Simulation summary

optB88-vdW//rev-vdW-DF2 run on loss of one H atom from adsorbed CH3CH2OH to the Ru(0001) surface, leaving CH2CH2OH* and H*, at a CH2CHCHCH2 precoverage of 2.0 per nm², supercell area of 1.02 nm² (remark: the same calculation in rev-vdW-DF2 missed its lab check on clean surfaces' barriers) finished: forward activation barrier from the adsorbed reactant = 0.89 eV, ETS − E(separately adsorbed products) = 0.90 eV
r2SCAN+rVV10 run on Ge(001) surface with a 2×1 surface unit cell and H termination, reaction BH3(g) + H* → BH2* + H2(g) (exchange with a surface group; the two bonds swap partners) at a surface Sn atom next to Ge, 2.56 nm² supercell finished: product-state bond length of the newly formed B–Sn bond = 2.22 Å